amorphous Ru70Ta30 with one Ru atom replaced by Be (mean over sites) was studied in RPBE on r2SCAN geometries (remark: not checked against measurements; a learned potential made the glass; sites were chosen for an easy hop of the host's atom), where its barrier to jump into a neighbouring Ru vacancy equals 0.35 eV.
amorphous Ru50Zr50 with one Ru atom replaced by Zn (mean over sites) was studied in PBEsol on r2SCAN geometries (remark: not checked against measurements; a learned potential made the glass; sites were chosen for an easy hop of the host's atom), where its barrier to jump into a neighbouring Ru vacancy equals 1.00 eV.
amorphous Ru46W28N26 with one Ru atom replaced by Ta (mean over sites) was studied in r2SCAN (remark: not checked against measurements; a learned potential made the glass; only 2 sites gave a value; sites were chosen for an easy hop of the host's atom), where its barrier to jump into a neighbouring Ru vacancy equals 0.84 eV.